When perovskite CrLuO3 is calculated with r2SCAN+U, the vibrational Helmholtz free energy at 50 K is 68 meV atom⁻¹, the vibrational Helmholtz free energy at 100 K is 67 meV atom⁻¹, the vibrational Helmholtz free energy at 200 K is 58 meV atom⁻¹, the vibrational Helmholtz free energy at 298 K is 43 meV atom⁻¹, the vibrational Helmholtz free energy at 600 K is -40 meV atom⁻¹ and the vibrational Helmholtz free energy at 1000 K is -205 meV atom⁻¹.
We ran r2SCAN on Ti4NiS8 (C2/m, #12) and found that its vibrational Helmholtz free energy at 50 K is 44 meV atom⁻¹, its vibrational Helmholtz free energy at 100 K is 42 meV atom⁻¹, its vibrational Helmholtz free energy at 200 K is 30 meV atom⁻¹, its vibrational Helmholtz free energy at 298 K is 8 meV atom⁻¹, its vibrational Helmholtz free energy at 600 K is -99 meV atom⁻¹ and its vibrational Helmholtz free energy at 1000 K is -300 meV atom⁻¹.
When MoInMnF6 (P-31c, #163) is calculated with r2SCAN+U, the vibrational Helmholtz free energy at 50 K is 41 meV atom⁻¹, the vibrational Helmholtz free energy at 100 K is 37 meV atom⁻¹, the vibrational Helmholtz free energy at 200 K is 18 meV atom⁻¹, the vibrational Helmholtz free energy at 298 K is -10 meV atom⁻¹, the vibrational Helmholtz free energy at 600 K is -136 meV atom⁻¹ and the vibrational Helmholtz free energy at 1000 K is -361 meV atom⁻¹.
We ran r2SCAN+U on CrBiTeO6 (P-31c, #163) and found that its vibrational Helmholtz free energy at 50 K is 69 meV atom⁻¹, its vibrational Helmholtz free energy at 100 K is 67 meV atom⁻¹, its vibrational Helmholtz free energy at 200 K is 58 meV atom⁻¹, its vibrational Helmholtz free energy at 298 K is 42 meV atom⁻¹, its vibrational Helmholtz free energy at 600 K is -43 meV atom⁻¹ and its vibrational Helmholtz free energy at 1000 K is -211 meV atom⁻¹.
When ZnCd5O6 (C2/m, #12) is calculated with r2SCAN, the vibrational Helmholtz free energy at 50 K is 43 meV atom⁻¹, the vibrational Helmholtz free energy at 100 K is 40 meV atom⁻¹, the vibrational Helmholtz free energy at 200 K is 25 meV atom⁻¹, the vibrational Helmholtz free energy at 298 K is 1 meV atom⁻¹, the vibrational Helmholtz free energy at 600 K is -115 meV atom⁻¹ and the vibrational Helmholtz free energy at 1000 K is -326 meV atom⁻¹.
We ran r2SCAN+rVV10 on BaNa4Cl6 (Cmcm, #63) and found that its vibrational Helmholtz free energy at 50 K is 26 meV atom⁻¹, its vibrational Helmholtz free energy at 100 K is 22 meV atom⁻¹, its vibrational Helmholtz free energy at 200 K is 0.0 meV atom⁻¹, its vibrational Helmholtz free energy at 298 K is -33 meV atom⁻¹, its vibrational Helmholtz free energy at 600 K is -177 meV atom⁻¹ and its vibrational Helmholtz free energy at 1000 K is -427 meV atom⁻¹.
When GeSi2As4 (I-42m, #121) is calculated with r2SCAN, the vibrational Helmholtz free energy at 50 K is 39 meV atom⁻¹, the vibrational Helmholtz free energy at 100 K is 36 meV atom⁻¹, the vibrational Helmholtz free energy at 200 K is 19 meV atom⁻¹, the vibrational Helmholtz free energy at 298 K is -7 meV atom⁻¹, the vibrational Helmholtz free energy at 600 K is -129 meV atom⁻¹ and the vibrational Helmholtz free energy at 1000 K is -350 meV atom⁻¹.
We ran r2SCAN+U on VMnMgF6 (P4_2nm, #102) and found that its vibrational Helmholtz free energy at 50 K is 53 meV atom⁻¹, its vibrational Helmholtz free energy at 100 K is 51 meV atom⁻¹, its vibrational Helmholtz free energy at 200 K is 41 meV atom⁻¹, its vibrational Helmholtz free energy at 298 K is 22 meV atom⁻¹, its vibrational Helmholtz free energy at 600 K is -75 meV atom⁻¹ and its vibrational Helmholtz free energy at 1000 K is -261 meV atom⁻¹.
We ran r2SCAN on TaBiBa2O6 (R-3, #148) and found that its vibrational Helmholtz free energy at 50 K is 45 meV atom⁻¹, its vibrational Helmholtz free energy at 100 K is 41 meV atom⁻¹, its vibrational Helmholtz free energy at 200 K is 23 meV atom⁻¹, its vibrational Helmholtz free energy at 298 K is -4 meV atom⁻¹, its vibrational Helmholtz free energy at 600 K is -128 meV atom⁻¹ and its vibrational Helmholtz free energy at 1000 K is -348 meV atom⁻¹.
When BaBiBO4 (P21/m) is calculated with r2SCAN, the vibrational Helmholtz free energy at 50 K is 73 meV atom⁻¹, the vibrational Helmholtz free energy at 100 K is 70 meV atom⁻¹, the vibrational Helmholtz free energy at 200 K is 58 meV atom⁻¹, the vibrational Helmholtz free energy at 298 K is 38 meV atom⁻¹, the vibrational Helmholtz free energy at 600 K is -55 meV atom⁻¹ and the vibrational Helmholtz free energy at 1000 K is -233 meV atom⁻¹.
We ran r2SCAN+rVV10 on CaMg5Bi4 (P-3m1) and found that its vibrational Helmholtz free energy at 50 K is 24 meV atom⁻¹, its vibrational Helmholtz free energy at 100 K is 18 meV atom⁻¹, its vibrational Helmholtz free energy at 200 K is -7 meV atom⁻¹, its vibrational Helmholtz free energy at 298 K is -44 meV atom⁻¹, its vibrational Helmholtz free energy at 600 K is -199 meV atom⁻¹ and its vibrational Helmholtz free energy at 1000 K is -465 meV atom⁻¹.
We ran r2SCAN+rVV10 on Rb2SeCl6 (Fm-3m) and found that its vibrational Helmholtz free energy at 50 K is 24 meV atom⁻¹, its vibrational Helmholtz free energy at 100 K is 17 meV atom⁻¹, its vibrational Helmholtz free energy at 200 K is -8 meV atom⁻¹, its vibrational Helmholtz free energy at 298 K is -45 meV atom⁻¹, its vibrational Helmholtz free energy at 600 K is -203 meV atom⁻¹ and its vibrational Helmholtz free energy at 1000 K is -471 meV atom⁻¹.
We ran r2SCAN+U on rutile MoO2 (P42/mnm) and found that its vibrational Helmholtz free energy at 50 K is 69 meV atom⁻¹, its vibrational Helmholtz free energy at 100 K is 68 meV atom⁻¹, its vibrational Helmholtz free energy at 200 K is 62 meV atom⁻¹, its vibrational Helmholtz free energy at 298 K is 48 meV atom⁻¹, its vibrational Helmholtz free energy at 600 K is -28 meV atom⁻¹ and its vibrational Helmholtz free energy at 1000 K is -185 meV atom⁻¹.
When groatite (NaCaMn2H2P3O12) is calculated with r2SCAN+U, the vibrational Helmholtz free energy at 50 K is 104 meV atom⁻¹, the vibrational Helmholtz free energy at 100 K is 103 meV atom⁻¹, the vibrational Helmholtz free energy at 200 K is 95 meV atom⁻¹, the vibrational Helmholtz free energy at 298 K is 81 meV atom⁻¹, the vibrational Helmholtz free energy at 600 K is 8 meV atom⁻¹ and the vibrational Helmholtz free energy at 1000 K is -139 meV atom⁻¹.
When SnHgCu2Te2Se2 (C2, #5) is calculated with r2SCAN+rVV10, the vibrational Helmholtz free energy at 50 K is 21 meV atom⁻¹, the vibrational Helmholtz free energy at 100 K is 13 meV atom⁻¹, the vibrational Helmholtz free energy at 200 K is -15 meV atom⁻¹, the vibrational Helmholtz free energy at 298 K is -54 meV atom⁻¹, the vibrational Helmholtz free energy at 600 K is -220 meV atom⁻¹ and the vibrational Helmholtz free energy at 1000 K is -500 meV atom⁻¹.
When AgCaAs (Pnma, #62) is calculated with r2SCAN, the vibrational Helmholtz free energy at 50 K is 24 meV atom⁻¹, the vibrational Helmholtz free energy at 100 K is 18 meV atom⁻¹, the vibrational Helmholtz free energy at 200 K is -5 meV atom⁻¹, the vibrational Helmholtz free energy at 298 K is -41 meV atom⁻¹, the vibrational Helmholtz free energy at 600 K is -193 meV atom⁻¹ and the vibrational Helmholtz free energy at 1000 K is -454 meV atom⁻¹.
When AlNa3P2 (Ibam, #72) is calculated with r2SCAN, the vibrational Helmholtz free energy at 50 K is 37 meV atom⁻¹, the vibrational Helmholtz free energy at 100 K is 34 meV atom⁻¹, the vibrational Helmholtz free energy at 200 K is 17 meV atom⁻¹, the vibrational Helmholtz free energy at 298 K is -9 meV atom⁻¹, the vibrational Helmholtz free energy at 600 K is -133 meV atom⁻¹ and the vibrational Helmholtz free energy at 1000 K is -355 meV atom⁻¹.
When cubic Zr2C (Fd-3m, #227) is calculated with r2SCAN, the vibrational Helmholtz free energy at 50 K is 56 meV atom⁻¹, the vibrational Helmholtz free energy at 100 K is 55 meV atom⁻¹, the vibrational Helmholtz free energy at 200 K is 44 meV atom⁻¹, the vibrational Helmholtz free energy at 298 K is 25 meV atom⁻¹, the vibrational Helmholtz free energy at 600 K is -71 meV atom⁻¹ and the vibrational Helmholtz free energy at 1000 K is -256 meV atom⁻¹.
When Mo2Ga2C (P63/mmc) is calculated with r2SCAN, the vibrational Helmholtz free energy at 50 K is 48 meV atom⁻¹, the vibrational Helmholtz free energy at 100 K is 45 meV atom⁻¹, the vibrational Helmholtz free energy at 200 K is 31 meV atom⁻¹, the vibrational Helmholtz free energy at 298 K is 7 meV atom⁻¹, the vibrational Helmholtz free energy at 600 K is -105 meV atom⁻¹ and the vibrational Helmholtz free energy at 1000 K is -311 meV atom⁻¹.
We ran r2SCAN on Ca2NbO3N (Cmc21) and found that its vibrational Helmholtz free energy at 50 K is 65 meV atom⁻¹, its vibrational Helmholtz free energy at 100 K is 63 meV atom⁻¹, its vibrational Helmholtz free energy at 200 K is 55 meV atom⁻¹, its vibrational Helmholtz free energy at 298 K is 39 meV atom⁻¹, its vibrational Helmholtz free energy at 600 K is -46 meV atom⁻¹ and its vibrational Helmholtz free energy at 1000 K is -215 meV atom⁻¹.
When Pd20Mn3P6 (Fm-3m, #225) is calculated with r2SCAN, the vibrational Helmholtz free energy at 50 K is 30 meV atom⁻¹, the vibrational Helmholtz free energy at 100 K is 25 meV atom⁻¹, the vibrational Helmholtz free energy at 200 K is 3 meV atom⁻¹, the vibrational Helmholtz free energy at 298 K is -29 meV atom⁻¹, the vibrational Helmholtz free energy at 600 K is -171 meV atom⁻¹ and the vibrational Helmholtz free energy at 1000 K is -418 meV atom⁻¹.
We ran r2SCAN on Pd13Te3 (Fd-3m, #227) and found that its vibrational Helmholtz free energy at 50 K is 20 meV atom⁻¹, its vibrational Helmholtz free energy at 100 K is 13 meV atom⁻¹, its vibrational Helmholtz free energy at 200 K is -14 meV atom⁻¹, its vibrational Helmholtz free energy at 298 K is -53 meV atom⁻¹, its vibrational Helmholtz free energy at 600 K is -217 meV atom⁻¹ and its vibrational Helmholtz free energy at 1000 K is -494 meV atom⁻¹.
When B6P (R-3m, #166) is calculated with r2SCAN, the vibrational Helmholtz free energy at 50 K is 128 meV atom⁻¹, the vibrational Helmholtz free energy at 100 K is 128 meV atom⁻¹, the vibrational Helmholtz free energy at 200 K is 126 meV atom⁻¹, the vibrational Helmholtz free energy at 298 K is 122 meV atom⁻¹, the vibrational Helmholtz free energy at 600 K is 85 meV atom⁻¹ and the vibrational Helmholtz free energy at 1000 K is -11 meV atom⁻¹.
When Ag3Na2Cl8 (C2/m, #12) is calculated with r2SCAN+rVV10, the vibrational Helmholtz free energy at 50 K is 24 meV atom⁻¹, the vibrational Helmholtz free energy at 100 K is 18 meV atom⁻¹, the vibrational Helmholtz free energy at 200 K is -7 meV atom⁻¹, the vibrational Helmholtz free energy at 298 K is -43 meV atom⁻¹, the vibrational Helmholtz free energy at 600 K is -198 meV atom⁻¹ and the vibrational Helmholtz free energy at 1000 K is -464 meV atom⁻¹.